Calculated properties

the gas-phase dissociative electron attachment e⁻ + Pt(C2Me2)(CO)2 → Pt(C2Me2)(CO)⁻ + CO (C2Me2: 2-butyne) was studied in PBE0-D3(BJ)//ωB97X-D3(BJ) (remark: not checked against measurements), where its thermodynamic threshold energy at 0 K equals 0.71 eV.
The band of the bend of OH bonded to Si (mixed with the Si-O stretch of OH bonded to Si; motion of the slab's own bonds; 3 modes per cell) at the reacting site before the step O-H* + Si(nPr)(OMe)3 → O-Si(OMe)3* + C3H8 on α-cristobalite SiO2(101) with 4.9 single silanols per nm² (1.6 nm² cell) was studied in rev-vdW-DF2 (remark: not checked against measurements), where its I_IR per cell (E ⊥ surface) equals 33 km/mol.
Within DFT (r2SCAN), an O atom (bonded to 2 Ga and 1 Zn; 2.65 Å from the defect) at interstitial H (charge -1; as H on metal; nearest metals Ga at 1.5 Å, Zn at 2.3 Å, Ga at 3.1 Å, Ga at 3.2 Å and Ga at 3.2 Å) in amorphous In-Ga-Zn-O (In:Ga:Zn = 1:2:1) (remark: such values missed their lab check; a learned potential made the glass; usually not the lowest form at this charge) is found to have a ¹⁷O quadrupole coupling C_Q (eQV_zz/h) of 5.50 MHz and an electric-field-gradient (EFG) asymmetry η of 0.34.
the saddle point for the gas-phase Ti(CH3)Cl3 + CH3OH → Ti(CH3O)Cl3 + CH4 protonolysis reaction (along the singlet reaction coordinate) was studied in ωB97X-D3(BJ), where its forming H–C bond length equals 1.39 Å and its H–C Mayer bond order (forming bond) equals 0.40.
An O atom (bonded to 2 In and 2 Ga; 3.14 Å from the defect) at an O vacancy (charge +2; the missing O was bonded to 2 In and 2 Ga; nearest metals Ga at 2.3 Å, In at 2.4 Å, Ga at 2.4 Å, In at 2.4 Å and Ga at 3.3 Å) in amorphous indium-gallium oxide (1:2 In:Ga) was studied in DFT (r2SCAN) (remark: such values missed their lab check; a learned potential made the glass), where its ¹⁷O quadrupole coupling C_Q (eQV_zz/h) equals -2.60 MHz and its electric-field-gradient (EFG) asymmetry η equals 0.48.
Chemical (antisite) disorder in titanium trialuminide [I4/mmm, #139] (D0₂₂, long-range order parameter S = 0.50 (S = 1 fully ordered, S = 0 random), ferromagnetic starting moments) was studied in LDA on PBEsol geometries (remark: a cell changed shape, which a film might not allow; relaxed without spin), where its mean absolute local magnetic moment equals 0.00 μ_B and its largest absolute magnetic moment on any atom equals 0.00 μ_B.
Within rev-vdW-DF2//r²SCAN+rVV10, the reaction Hf* + 4 F* + 2 HNMe2(g) → HfF2(NMe2)2(g) + 2 HF(g) at the added Hf atom (originally bonded to 6 F) on HfF4(100) with one added HfF4 unit (1.52 nm² cell) (remark: r2SCAN+rVV10 missed its lab check on which materials etch) is found to have an overall reaction energy per atom removed of 3.55 eV.
Within hybrid DFT (HSE06), a near-interfacial O vacancy in the HfO2/GaAs(001) heterostructure (Ga-terminated substrate) (0.4 Å into the amorphous HfO2 from interface 2, the lower cation-terminated (001) face of GaAs against HfO2, at a site bonded to 2 Ga + 1 Hf) (remark: one site in one model) is found to have a spin-only total magnetic moment of the supercell, charge state -2 of 0.00 μ_B and a shortest interatomic distance across the vacant site, Ga-Hf, for charge state q = -2 of 3.76 Å.
Within HSE06-D3(BJ)//r²SCAN+rVV10, the etch step *ZnF + HCl(g) → *ZnF-Cl + H (on 1 F), where Cl is shared with Zn (HCl splitting its H-Cl bond) on fluorinated wurtzite ZnO(0001), with 5.6 bridging F per nm² (at a site with one Zn that starts bonded to O at 1.93, O at 1.93, O at 1.94 and F at 2.07 Å, 1.08 nm² cell) (remark: not checked against measurements; other bonds change too; the polar slab has an unscreened field) is found to have a ΔE of the same dissociation, separated reactants to lowest-energy product found, bonding not necessarily as in the equation of -1.48 eV.
A Mo atom (bonded to 5 S at 2.37 to 2.40 Å; 2.3 Å from the defect's centre; 3.0 Å into the monolayer MoS2 from the other interface) at an S vacancy (charge -2; spin moment 2 μB; 1.5 Å into the monolayer MoS2 from the interface) in a stack of amorphous HfO2 on monolayer MoS2 was studied in HSE06 ΔSCF on HSE06+D3(BJ) geometries (remark: atoms' shifts narrowly missed their lab check; one small model of the interface; the mean of any spin-split line), where its Mo 3d binding-energy shift relative to the defect-free monolayer MoS2 mean line equals -1.47 eV.
An ordered monolayer of the thiol C11H24OS (R-SH → RS* + ½ H2, R = 11-hydroxyundecyl) on (111) face of bare iridium (surface density 3.93 molecules per nm², 1 in each cell) was studied in BEEF-vdW on rev-vdW-DF2 geometries (remark: not checked against measurements), where its φ (uncoated substrate) equals 5.71 eV.
Within PBEsol on r²SCAN+rVV10 geometries, the short-circuited W(110)/Pca2_1-Hf0.5Zr0.5O2(001)/W(110) heterostructure (8 cation planes thick, ordered alloy, bcc W strained to fit the film, abrupt single-domain model, polarization counted from cubic fluorite, with Sr in place of all the outermost cations and 1 O removed for each outermost cation at its top interface, at the bottom electrode) (remark: the same calculation in r2SCAN+rVV10 missed its lab check; includes any change in the interface's bonding) is found to have a Δφ_Bn on switching P from pointing toward the electrode to pointing away from it of -0.18 eV.